Formula  Case  Theory  Remark  Result
gaseous Ga(MeCp)Me2  name: dimethyl(methylcyclopentadienyl)gallium  G0W0@ωB97X-D3(BJ)//ωB97X-D3(BJ)  not checked against measurements  binding energy of occupied level 20, counted from the highest, with levels of like energy grouped 26.6 eV
gaseous Sb(OEt)3  name: triethoxoantimony  G0W0@ωB97X-D3(BJ)//ωB97X-D3(BJ)  not checked against measurements  binding energy of occupied level 20, counted from the highest, with levels of like energy grouped 23.9 eV; binding energy of occupied level 21, counted from the highest, with levels of like energy grouped 30.0 eV; binding energy of occupied level 22, counted from the highest, with levels of like energy grouped 30.7 eV
gaseous InCl2(Me-amd)  name: dichloro(N,N'-dimethylacetamidinato)indium  G0W0@ωB97X-D3(BJ)//ωB97X-D3(BJ)  not checked against measurements  binding energy of occupied level 20, counted from the highest, with levels of like energy grouped 24.8 eV; binding energy of occupied level 21, counted from the highest, with levels of like energy grouped 24.9 eV; binding energy of occupied level 22, counted from the highest, with levels of like energy grouped 25.1 eV; binding energy of occupied level 23, counted from the highest, with levels of like energy grouped 25.2 eV; binding energy of occupied level 24, counted from the highest, with levels of like energy grouped 27.4 eV; binding energy of occupied level 25, counted from the highest, with levels of like energy grouped 30.0 eV
gaseous GaCl2(Me-amd)  name: dichloro(N,N'-dimethylacetamidinato)gallium  G0W0@ωB97X-D3(BJ)//ωB97X-D3(BJ)  not checked against measurements  binding energy of occupied level 20, counted from the highest, with levels of like energy grouped 23.8 eV; binding energy of occupied level 21, counted from the highest, with levels of like energy grouped 24.4 eV; binding energy of occupied level 22, counted from the highest, with levels of like energy grouped 24.4 eV; binding energy of occupied level 23, counted from the highest, with levels of like energy grouped 26.4 eV; binding energy of occupied level 24, counted from the highest, with levels of like energy grouped 26.5 eV; binding energy of occupied level 25, counted from the highest, with levels of like energy grouped 27.6 eV